DFT results

r2SCAN+U gives Ba3 Ce1 Mn2 O9 (space group P-3m1) an electron occupation of the 5p subshell per barium atom of 5.9, an occupied Ba 5p band centre relative to the VBM of -10.33 eV, an electron occupation of the 5d subshell per cerium atom of 1.7, an occupied Ce 5d band centre relative to the VBM of -3.04 eV, an electron occupation of the 4f subshell per cerium atom of 0.9 and an occupied Ce 4f band centre relative to the VBM of -1.74 eV.

DFT (r2SCAN) predicts that Ag1 Au1 Sn4 (space group I-4m2) has an electron occupation of the 4d subshell per silver atom of 9.8, a band center ε_4d − E_F of occupied Ag states of -5.28 eV, an electron occupation of the 5d subshell per gold atom of 9.6, a band center ε_5d − E_F of occupied Au states of -4.90 eV, an electron occupation of the 5s subshell per tin atom of 1.6 and a band center ε_5s − E_F of occupied Sn states of -6.93 eV.

DFT (r2SCAN) gives Eu1 Fe1 H6 Na1 (space group F-43m) an electron occupation of the 1s subshell per hydrogen atom of 1.2 and an occupied H 1s band centre relative to the VBM of -3.95 eV.

r2SCAN+rVV10 gives C14H24Si2 (space group C2/m) an electron occupation of the 3p subshell per silicon atom of 1.9, an electron occupation of the 2p subshell per carbon atom of 3.4, an occupied C 2p band centre relative to the VBM of -3.28 eV, an electron occupation of the 1s subshell per hydrogen atom of 0.7 and an occupied H 1s band centre relative to the VBM of -4.93 eV.